First-principles data

formula; system; method; remark; result
silicon dangling bond back-bonded to three silicon atoms near the interface of HfO2 with Si(001); 0.6 Å into the Si from interface 1, the upper (001) face of Si against HfO2, total charge 0, reaction: Si-H + H′2 → Si-H′ + HH′; r²SCAN+rVV10; "one path at one site in one model; an end point may not be fully relaxed; the same calculation in HSE06 missed its lab check"; "initial-state energy E_IS referenced to the isolated neutral passivated dangling bond and H2(g) 0.19 eV; energy of the final configuration relative to an isolated uncharged passivated centre and one H2 molecule in vacuum 0.30 eV"
near-interface N-Ga3 dangling bond for Al2SiO5 on GaN(0001); 1.0 Å into the GaN from interface 2, the N face, (000-1), of GaN against Al2SiO5, total charge 0, reaction: N-H + H′2 → N-H′ + HH′; RPBE; "one path at one site in one model; not checked against measurements"; "initial-state energy E_IS referenced to the isolated neutral passivated dangling bond and H2(g) 0.51 eV; transition-state energy E_TS referenced to the isolated neutral passivated dangling bond and H2(g) 2.60 eV; energy of the final configuration relative to an isolated uncharged passivated centre and one H2 molecule in vacuum 0.51 eV"
N DB with two Al back bonds and one Ga back bond near the SiO2/Al0.25Ga0.75N interfaces on the polar faces; 0.8 Å into the Al0.25Ga0.75N from interface 2, the N face, (000-1), of Al0.25Ga0.75N against SiO2, total charge 0, reaction: N-H + H′2 → N-H′ + HH′; RPBE; "one path at one site in one model; not checked against measurements"; "initial-state energy E_IS referenced to the isolated neutral passivated dangling bond and H2(g) 1.11 eV; transition-state energy E_TS referenced to the isolated neutral passivated dangling bond and H2(g) 2.51 eV; energy of the final configuration relative to an isolated uncharged passivated centre and one H2 molecule in vacuum 1.11 eV"